Calculated properties

Formula	Space group	Method	Formation energy per atom [eV atom⁻¹]
Sr$_2$Ni$_3$IrAs$_4$	P$\bar{4}$m2, No. 115	r²SCAN	-0.68
YNbCo$_2$Sb$_2$	Pmn2$_1$, No. 31	r²SCAN	-0.58
Na2SrCeTe4	P2/m	r²SCAN+rVV10	-1.46
Ag$_2$Al$_2$SnS$_6$	C2/m, No. 12	r²SCAN	-0.73
MnPd$_5$Zn$_6$	Immm, No. 71	r²SCAN	-0.51
KRuO3	R-3	r²SCAN	-1.40
La$_2$Cu$_3$Sn$_6$	I4mm, No. 107	r²SCAN	-0.43
Zr$_4$SnC$_2$Se	P$\bar{6}$m2, No. 187	r²SCAN	-1.13